Simulation summary

5-layer stack of WS2 in AbA BcB CbC AcA CbC stacking, sites lettered from the bottom, anions in capitals; rev-vdW-DF2 with spin-orbit coupling (remark: not checked against measurements); calculated band gap 0.97 eV